First-principles data

B3AlN3Sb (space group Pm) by DFT-r2SCAN -> density of states within about 0.2 eV of the Fermi level 0.138 states/eV per atom
WPtGe (space group No. 62) by SCAN+rVV10 (remark: doubtful: the cell's symmetry or starting geometry may have kept it from a lower structure) -> density of states within about 0.4 eV of the Fermi level 0.564 states/eV per atom
La₂ScTe (space group No. 67) by DFT-r2SCAN -> volume 34.0 Å³ per atom
H₆NiO₃F₃ (space group No. 160) by DFT-PBEsol -> density of states within about 0.4 eV of the Fermi level 0.201 states/eV per atom, spin polarisation near the Fermi level 98.08 %
CH₈N₄O₄Se (space group No. 2), at the lattice parameters of CH₈N₄O₄S by vdW-DF2 -> electron effective mass 1.01 electron masses
ordered Ga₀.₅Al₀.₅Bi (space group No. 40) by MACE-MPA-0 (machine-learned potential) -> formation energy 0.04 eV per atom
Cu₃SO₄F (space group No. 215) by SevenNet-l3i5 (machine-learned potential) (remark: without LO-TO splitting) -> highest zone-center phonon 924 cm⁻¹
Pb₂TiBiSe₆ (space group No. 148) by DFT-HSE06 -> density of states within about 0.2 eV of the Fermi level 0.405 states/eV per atom